Computed values

## Ir(111) surface with a 1/4 ML (2×2) oxygen overlayer in fcc hollow sites, intact adsorbed TiBr4, coverage 0.98 per nm²
r2SCAN on r2SCAN+rVV10 geometries results
remark: at best metastable, as a reacted form is lower; a bond of the surface opens
Φ (with adsorbate): 5.74 eV